Calculated properties

Calculations on AlB₇N₈ (Imm2) with PBE+D3(BJ) yield an a-axis length of 2.576 angstrom, a b-axis lattice constant of 26.62 angstrom, a unit-cell parameter c of 4.530 angstrom, a D_calc of 2.296 g/cm^3 and a mean distance to the closest neighbouring atom of 1.477 angstrom.
Calculations on GaInN₂ (P3m1) with DFT-PBEsol yield an a-axis length of 3.354 angstrom, a unit-cell parameter c of 5.500 angstrom, a D_calc of 6.586 g/cm^3, a mean distance to the closest neighbouring atom of 1.993 angstrom, a min. In–1NN distance of 2.103 angstrom and a first-shell In bond distance (max.) of 2.171 angstrom.
With DFT-PBE, we obtain for B₈N₇P (Cm) (ε_[100] = +1.6%, uniaxial) an a-axis length of 8.950 angstrom, a b-axis lattice constant of 2.643 angstrom, a unit-cell parameter c of 9.217 angstrom, a D_calc of 3.336 g/cm^3, a mean distance to the closest neighbouring atom of 1.595 angstrom and a min. B–1NN distance of 1.558 angstrom.
Calculations on CrWN (P4/nmm) (ε_[110] = -1%, uniaxial) with DFT-PBE yield an a-axis length of 2.961 angstrom, a unit-cell parameter c of 7.345 angstrom, a D_calc of 12.88 g/cm^3, a mean distance to the closest neighbouring atom of 2.066 angstrom, a min. Cr–1NN distance of 2.039 angstrom and a first-shell Cr bond distance (max.) of 2.039 angstrom.
Calculations on AgCuAl (P3m1) (at 6 GPa) with DFT-r2SCAN yield an a-axis length of 2.770 angstrom, a unit-cell parameter c of 6.367 angstrom, a D_calc of 7.789 g/cm^3, a mean distance to the closest neighbouring atom of 2.575 angstrom, a min. Ag–1NN distance of 2.703 angstrom and a first-shell Ag bond distance (max.) of 2.770 angstrom.
Calculations on CoPdNi2Ge4 (Pm) with DFT-PBEsol yield an a-axis length of 5.475 angstrom, a b-axis lattice constant of 3.368 angstrom, a unit-cell parameter c of 5.932 angstrom, a D_calc of 8.703 g/cm^3, a mean distance to the closest neighbouring atom of 2.350 angstrom and a conventional-cell β of 90.31 deg.
With DFT-PBEsol, we obtain for CrMo₅N₆ (C2/m) (-1% isotropic strain within the (001) plane) an a-axis length of 14.45 angstrom, a b-axis lattice constant of 2.784 angstrom, a unit-cell parameter c of 5.591 angstrom, a D_calc of 9.093 g/cm^3, a mean distance to the closest neighbouring atom of 2.099 angstrom and a min. Mo–1NN distance of 2.103 angstrom.
With PBE+D3(BJ), we obtain for Hf3ZrS7Se (Cm) (+1.2% uniaxial strain along [010]) an a-axis length of 23.96 angstrom, a b-axis lattice constant of 3.665 angstrom, a unit-cell parameter c of 6.254 angstrom, a D_calc of 5.821 g/cm^3, a mean distance to the closest neighbouring atom of 2.546 angstrom and a min. Zr–1NN distance of 2.543 angstrom.
As measured, ZrTiO4 (orthorhombic, Pbcn) has a density of 5.15 g/cm³ (theoretical density from unit cell). Calculations on ZrTiO4 (P4/mmm) with DFT-PBEsol yield an a-axis length of 3.488 angstrom, a unit-cell parameter c of 4.939 angstrom, a D_calc of 5.614 g/cm^3 and a mean distance to the closest neighbouring atom of 2.119 angstrom.
With DFT-r2SCAN, we obtain for Ta₂ZrC₃ (P-3m1) an a-axis length of 3.213 angstrom, a unit-cell parameter c of 15.74 angstrom, a D_calc of 11.54 g/cm^3, a mean distance to the closest neighbouring atom of 2.258 angstrom, a min. Zr–1NN distance of 2.308 angstrom and a first-shell Zr bond distance (max.) of 2.338 angstrom.
As measured, unstrained NiS (γ (millerite), R3m) has a density of 5.348 g/cm³ (298 K, precipitated from weakly acid solution, X-ray lattice constants). With DFT-PBE, we obtain for NiS (Fm-3m) (ε_[111] = +3%, uniaxial) an a-axis length of 4.751 angstrom, a D_calc of 5.626 g/cm^3, a mean distance to the closest neighbouring atom of 2.376 angstrom, a min. Ni–1NN distance of 2.376 angstrom, a first-shell Ni bond distance (max.) of 2.376 angstrom and a mean transverse normal strain of -1.092 %.
With DFT-r2SCAN, we obtain for AlInN₂ (Cm) (+2.4% isotropic strain within the (100) plane) an a-axis length of 12.04 angstrom, a b-axis lattice constant of 3.385 angstrom, a unit-cell parameter c of 5.922 angstrom, a D_calc of 5.329 g/cm^3, a mean distance to the closest neighbouring atom of 1.976 angstrom and a min. In–1NN distance of 2.123 angstrom.